Relaxed structures from a DFT study of COOH adsorbed on Ir(111) precovered with 7.8 Cl per nm²

They can include metastable forms and reference structures, such as a clean host or a free molecule. Learned potentials proposed many of the starting structures, and made any amorphous part.

A slab (CCl8HIr96O2), relaxed in rev-vdW-DF2 with the first 64 atoms held:
108
Lattice="10.9144 0 0 -5.4572 9.4522 0 0 0 27.5" pbc="T T F"
Ir 1.364 0.788 6
Ir 4.093 0.788 6
Ir 6.822 0.788 6
Ir 9.55 0.788 6
Ir 0 3.151 6
Ir 2.729 3.151 6
Ir 5.457 3.151 6
Ir 8.186 3.151 6
Ir -1.364 5.514 6
Ir 1.364 5.514 6
Ir 4.093 5.514 6
Ir 6.822 5.514 6
Ir -2.729 7.877 6
Ir 0 7.877 6
Ir 2.729 7.877 6
Ir 5.457 7.877 6
Ir 0 0 8.228
Ir 2.729 0 8.228
Ir 5.457 0 8.228
Ir 8.186 0 8.228
Ir -1.364 2.363 8.228
Ir 1.364 2.363 8.228
Ir 4.093 2.363 8.228
Ir 6.822 2.363 8.228
Ir -2.729 4.726 8.228
Ir 0 4.726 8.228
Ir 2.729 4.726 8.228
Ir 5.457 4.726 8.228
Ir -4.093 7.089 8.228
Ir -1.364 7.089 8.228
Ir 1.364 7.089 8.228
Ir 4.093 7.089 8.228
Ir 0 1.575 10.456
Ir 2.729 1.575 10.456
Ir 5.457 1.575 10.456
Ir 8.186 1.575 10.456
Ir -1.364 3.938 10.456
Ir 1.364 3.938 10.456
Ir 4.093 3.938 10.456
Ir 6.822 3.938 10.456
Ir -2.729 6.301 10.456
Ir 0 6.301 10.456
Ir 2.729 6.301 10.456
Ir 5.457 6.301 10.456
Ir -4.093 8.665 10.456
Ir -1.364 8.665 10.456
Ir 1.364 8.665 10.456
Ir 4.093 8.665 10.456
Ir 1.364 0.788 12.684
Ir 4.093 0.788 12.684
Ir 6.822 0.788 12.684
Ir 9.55 0.788 12.684
Ir 0 3.151 12.684
Ir 2.729 3.151 12.684
Ir 5.457 3.151 12.684
Ir 8.186 3.151 12.684
Ir -1.364 5.514 12.684
Ir 1.364 5.514 12.684
Ir 4.093 5.514 12.684
Ir 6.822 5.514 12.684
Ir -2.729 7.877 12.684
Ir 0 7.877 12.684
Ir 2.729 7.877 12.684
Ir 5.457 7.877 12.684
Ir 6.821 2.34 14.89
Ir 1.363 2.357 14.873
Ir 4.102 2.367 14.863
Ir 9.549 2.355 14.91
Ir 0.019 4.725 14.872
Ir 5.457 4.732 14.941
Ir 8.178 4.715 14.871
Ir -1.351 7.095 14.878
Ir 6.81 7.08 14.933
Ir -2.734 9.446 14.872
Ir 0.013 9.445 14.942
Ir 2.738 4.734 14.95
Ir 1.383 7.094 14.972
Ir 4.095 7.089 14.997
Ir 2.736 9.438 14.962
Ir 5.445 9.446 14.961
Ir 2.737 1.571 17.001
Ir -1.352 3.935 17.011
Ir -2.728 6.286 17.027
Ir 0.02 1.58 17.094
Ir 5.435 1.571 17.063
Ir 1.381 3.906 17.076
Ir 4.098 3.917 17.078
Ir 6.854 3.916 17.072
Ir 0.018 6.301 17.065
Ir -4.074 8.672 17.089
Ir -1.38 8.677 17.076
Ir 8.19 1.603 17.188
Ir 2.723 6.273 17.173
Ir 5.497 6.275 17.157
Ir 1.342 8.675 17.161
Ir 4.107 8.695 17.184
C 7.883 2.337 19.04
Cl -1.334 5.527 18.979
Cl 4.373 2.55 19.084
Cl 0.717 2.681 19.148
O 7.234 3.437 19.095
Cl -2.761 8.76 19.131
Cl 2.529 5.885 19.429
Cl 5.81 6.083 19.418
Cl 0.916 8.74 19.434
Cl 4.326 8.849 19.506
H 8.771 0.975 20.016
O 8.28 1.848 20.176

A slab (CCl8HIr96O2), relaxed in rev-vdW-DF2 with the first 64 atoms held:
108
Lattice="10.9144 0 0 -5.4572 9.4522 0 0 0 27.5" pbc="T T F"
Ir 1.364 0.788 6
Ir 4.093 0.788 6
Ir 6.822 0.788 6
Ir 9.55 0.788 6
Ir 0 3.151 6
Ir 2.729 3.151 6
Ir 5.457 3.151 6
Ir 8.186 3.151 6
Ir -1.364 5.514 6
Ir 1.364 5.514 6
Ir 4.093 5.514 6
Ir 6.822 5.514 6
Ir -2.729 7.877 6
Ir 0 7.877 6
Ir 2.729 7.877 6
Ir 5.457 7.877 6
Ir 0 0 8.228
Ir 2.729 0 8.228
Ir 5.457 0 8.228
Ir 8.186 0 8.228
Ir -1.364 2.363 8.228
Ir 1.364 2.363 8.228
Ir 4.093 2.363 8.228
Ir 6.822 2.363 8.228
Ir -2.729 4.726 8.228
Ir 0 4.726 8.228
Ir 2.729 4.726 8.228
Ir 5.457 4.726 8.228
Ir -4.093 7.089 8.228
Ir -1.364 7.089 8.228
Ir 1.364 7.089 8.228
Ir 4.093 7.089 8.228
Ir 0 1.575 10.456
Ir 2.729 1.575 10.456
Ir 5.457 1.575 10.456
Ir 8.186 1.575 10.456
Ir -1.364 3.938 10.456
Ir 1.364 3.938 10.456
Ir 4.093 3.938 10.456
Ir 6.822 3.938 10.456
Ir -2.729 6.301 10.456
Ir 0 6.301 10.456
Ir 2.729 6.301 10.456
Ir 5.457 6.301 10.456
Ir -4.093 8.665 10.456
Ir -1.364 8.665 10.456
Ir 1.364 8.665 10.456
Ir 4.093 8.665 10.456
Ir 1.364 0.788 12.684
Ir 4.093 0.788 12.684
Ir 6.822 0.788 12.684
Ir 9.55 0.788 12.684
Ir 0 3.151 12.684
Ir 2.729 3.151 12.684
Ir 5.457 3.151 12.684
Ir 8.186 3.151 12.684
Ir -1.364 5.514 12.684
Ir 1.364 5.514 12.684
Ir 4.093 5.514 12.684
Ir 6.822 5.514 12.684
Ir -2.729 7.877 12.684
Ir 0 7.877 12.684
Ir 2.729 7.877 12.684
Ir 5.457 7.877 12.684
Ir 5.462 0.016 14.882
Ir 6.831 2.347 14.931
Ir 1.359 2.353 14.949
Ir 4.083 2.363 14.885
Ir 0.005 4.712 14.912
Ir 2.734 4.712 14.88
Ir 5.463 4.725 14.857
Ir 8.184 4.705 14.887
Ir -4.087 7.096 14.946
Ir -1.367 7.089 14.87
Ir 1.379 7.09 14.873
Ir 4.099 7.099 14.943
Ir -2.733 9.451 14.936
Ir 0.013 0.002 14.997
Ir 8.203 0.003 14.966
Ir -1.354 2.349 14.975
Ir 4.115 3.944 17.025
Ir 6.806 3.927 17.039
Ir 0.009 6.299 17.001
Ir -1.362 8.651 17.04
Ir 5.444 1.568 17.076
Ir -1.366 3.939 17.094
Ir 1.391 3.936 17.092
Ir -2.717 6.267 17.076
Ir 2.737 6.274 17.073
Ir 5.465 6.284 17.071
Ir 1.379 8.664 17.064
Ir 0.037 1.594 17.183
Ir 2.77 1.579 17.189
Ir 8.166 1.579 17.155
Ir -4.052 8.637 17.161
Ir 4.085 8.637 17.167
C 3.563 1.665 19.041
Cl 5.469 4.779 19.042
Cl 0.025 8.022 19.002
O 4.84 1.614 19.1
Cl -1.91 5.135 19.131
Cl 1.95 5.118 19.141
Cl 7.838 1.759 19.417
Cl -3.757 8.301 19.43
Cl 3.868 8.264 19.424
Cl 0.065 1.854 19.506
H 1.939 1.802 20.012
O 2.941 1.809 20.172

A slab (CCl8HIr96O2), relaxed in rev-vdW-DF2 with the first 64 atoms held:
108
Lattice="10.9144 0 0 -5.4572 9.4522 0 0 0 27.5" pbc="T T F"
Ir 1.364 0.788 6
Ir 4.093 0.788 6
Ir 6.822 0.788 6
Ir 9.55 0.788 6
Ir 0 3.151 6
Ir 2.729 3.151 6
Ir 5.457 3.151 6
Ir 8.186 3.151 6
Ir -1.364 5.514 6
Ir 1.364 5.514 6
Ir 4.093 5.514 6
Ir 6.822 5.514 6
Ir -2.729 7.877 6
Ir 0 7.877 6
Ir 2.729 7.877 6
Ir 5.457 7.877 6
Ir 0 0 8.228
Ir 2.729 0 8.228
Ir 5.457 0 8.228
Ir 8.186 0 8.228
Ir -1.364 2.363 8.228
Ir 1.364 2.363 8.228
Ir 4.093 2.363 8.228
Ir 6.822 2.363 8.228
Ir -2.729 4.726 8.228
Ir 0 4.726 8.228
Ir 2.729 4.726 8.228
Ir 5.457 4.726 8.228
Ir -4.093 7.089 8.228
Ir -1.364 7.089 8.228
Ir 1.364 7.089 8.228
Ir 4.093 7.089 8.228
Ir 0 1.575 10.456
Ir 2.729 1.575 10.456
Ir 5.457 1.575 10.456
Ir 8.186 1.575 10.456
Ir -1.364 3.938 10.456
Ir 1.364 3.938 10.456
Ir 4.093 3.938 10.456
Ir 6.822 3.938 10.456
Ir -2.729 6.301 10.456
Ir 0 6.301 10.456
Ir 2.729 6.301 10.456
Ir 5.457 6.301 10.456
Ir -4.093 8.665 10.456
Ir -1.364 8.665 10.456
Ir 1.364 8.665 10.456
Ir 4.093 8.665 10.456
Ir 1.364 0.788 12.684
Ir 4.093 0.788 12.684
Ir 6.822 0.788 12.684
Ir 9.55 0.788 12.684
Ir 0 3.151 12.684
Ir 2.729 3.151 12.684
Ir 5.457 3.151 12.684
Ir 8.186 3.151 12.684
Ir -1.364 5.514 12.684
Ir 1.364 5.514 12.684
Ir 4.093 5.514 12.684
Ir 6.822 5.514 12.684
Ir -2.729 7.877 12.684
Ir 0 7.877 12.684
Ir 2.729 7.877 12.684
Ir 5.457 7.877 12.684
Ir 0.004 0.01 14.88
Ir 8.186 0 14.944
Ir 9.561 2.34 14.899
Ir 1.376 2.384 14.9
Ir 6.822 2.35 14.947
Ir -2.715 4.707 14.886
Ir -0.017 4.726 14.899
Ir 2.721 4.722 14.881
Ir 5.468 4.708 14.878
Ir -4.079 7.09 14.88
Ir 1.37 7.1 14.948
Ir 4.091 7.093 14.886
Ir -2.71 9.445 14.948
Ir 5.471 0.001 14.993
Ir 4.102 2.354 14.96
Ir -1.354 7.09 14.958
Ir 5.472 6.295 16.985
Ir 0.051 1.585 17.062
Ir 2.723 1.601 17.1
Ir -1.375 3.898 17.071
Ir 4.084 3.935 17.078
Ir 6.826 3.933 17.068
Ir 1.332 3.972 17.062
Ir -2.712 6.282 17.078
Ir -0.006 6.288 17.101
Ir 2.759 6.305 17.051
Ir -4.091 8.649 17.061
Ir 4.113 8.676 17.077
Ir 5.457 1.6 17.174
Ir 8.22 1.579 17.184
Ir -1.375 8.642 17.163
Ir 1.408 8.66 17.172
C 8.722 2.174 19.04
Cl 1.442 1.752 19.144
O -1.589 3.296 19.107
Cl 3.787 5.279 19.076
Cl 7.192 5.319 19.076
Cl 5.417 8.325 19.098
Cl 0.589 5.244 19.151
Cl -1.686 8.414 19.432
Cl 5.326 1.953 19.453
Cl 1.642 8.461 19.496
H 8.029 0.69 20.001
O 8.547 1.541 20.165

A slab (Cl8Ir96), relaxed in rev-vdW-DF2 with the first 64 atoms held:
104
Lattice="10.9144 0 0 -5.4572 9.4522 0 0 0 27.5" pbc="T T F"
Ir 1.364 0.788 6
Ir 4.093 0.788 6
Ir 6.822 0.788 6
Ir 9.55 0.788 6
Ir 0 3.151 6
Ir 2.729 3.151 6
Ir 5.457 3.151 6
Ir 8.186 3.151 6
Ir -1.364 5.514 6
Ir 1.364 5.514 6
Ir 4.093 5.514 6
Ir 6.822 5.514 6
Ir -2.729 7.877 6
Ir 0 7.877 6
Ir 2.729 7.877 6
Ir 5.457 7.877 6
Ir 0 0 8.228
Ir 2.729 0 8.228
Ir 5.457 0 8.228
Ir 8.186 0 8.228
Ir -1.364 2.363 8.228
Ir 1.364 2.363 8.228
Ir 4.093 2.363 8.228
Ir 6.822 2.363 8.228
Ir -2.729 4.726 8.228
Ir 0 4.726 8.228
Ir 2.729 4.726 8.228
Ir 5.457 4.726 8.228
Ir -4.093 7.089 8.228
Ir -1.364 7.089 8.228
Ir 1.364 7.089 8.228
Ir 4.093 7.089 8.228
Ir 0 1.575 10.456
Ir 2.729 1.575 10.456
Ir 5.457 1.575 10.456
Ir 8.186 1.575 10.456
Ir -1.364 3.938 10.456
Ir 1.364 3.938 10.456
Ir 4.093 3.938 10.456
Ir 6.822 3.938 10.456
Ir -2.729 6.301 10.456
Ir 0 6.301 10.456
Ir 2.729 6.301 10.456
Ir 5.457 6.301 10.456
Ir -4.093 8.665 10.456
Ir -1.364 8.665 10.456
Ir 1.364 8.665 10.456
Ir 4.093 8.665 10.456
Ir 1.364 0.788 12.684
Ir 4.093 0.788 12.684
Ir 6.822 0.788 12.684
Ir 9.55 0.788 12.684
Ir 0 3.151 12.684
Ir 2.729 3.151 12.684
Ir 5.457 3.151 12.684
Ir 8.186 3.151 12.684
Ir -1.364 5.514 12.684
Ir 1.364 5.514 12.684
Ir 4.093 5.514 12.684
Ir 6.822 5.514 12.684
Ir -2.729 7.877 12.684
Ir 0 7.877 12.684
Ir 2.729 7.877 12.684
Ir 5.457 7.877 12.684
Ir 2.727 0.003 14.88
Ir -1.358 2.366 14.915
Ir 1.368 2.356 14.876
Ir 4.099 2.363 14.859
Ir 6.819 2.367 14.924
Ir 0.02 4.728 14.88
Ir 2.726 4.733 14.945
Ir 5.439 4.731 14.89
Ir 8.187 4.718 14.872
Ir -1.349 7.095 14.879
Ir 6.819 7.085 14.914
Ir 0.012 9.444 14.945
Ir 1.375 7.09 14.975
Ir 4.095 7.092 14.981
Ir 2.737 9.428 14.954
Ir 5.458 9.446 14.96
Ir 2.748 1.571 17.014
Ir -2.714 6.298 17.003
Ir 0.004 1.579 17.102
Ir 5.476 1.58 17.079
Ir 8.191 1.593 17.072
Ir -1.386 3.913 17.056
Ir 1.375 3.904 17.08
Ir 4.082 3.912 17.056
Ir 6.827 3.923 17.101
Ir 0.02 6.297 17.075
Ir 5.473 6.273 17.102
Ir -4.07 8.669 17.094
Ir -1.371 8.674 17.085
Ir 2.729 6.273 17.169
Ir 1.353 8.675 17.168
Ir 4.123 8.674 17.171
Cl -1.255 5.487 18.998
Cl 4.28 2.407 19.068
Cl 0.726 2.688 19.146
Cl 6.253 5.201 19.139
Cl -2.747 8.634 19.141
Cl 2.687 5.903 19.442
Cl 1.05 8.848 19.445
Cl 4.395 8.835 19.452
